Formula & Space group & System & Theory & Result \\
\hline
monoclinic CoF$_3$ (cobalt trifluoride) & C2/c & transition: Néel & r2SCAN+U fit to orders, mean field & mean-field Néel temperature by the fit to orders 525 K \\
K2HgPdF6 & Fm-3m & transition: Néel & r2SCAN fit to orders & mean-field Néel temperature by the fit to orders 148 K; Curie-Weiss temperature by the fit to orders -380 K; magnon bandwidth by the fit to orders 71 meV; magnon speed by the fit to orders 47.4 km/s \\
tetragonal MnLaSbO & P4/nmm & transition: Néel & r2SCAN+rVV10 fit to orders, mean field & mean-field Néel temperature by the fit to orders 1047 K \\
rhombohedral MoGa$_3$O$_6$ & R$\bar{3}$ & transition: Néel & r2SCAN+U fit to orders & mean-field Néel temperature by the fit to orders 1862 K; Curie-Weiss temperature by the fit to orders -1923 K; magnon bandwidth by the fit to orders 318 meV; magnon speed by the fit to orders 99.9 km/s \\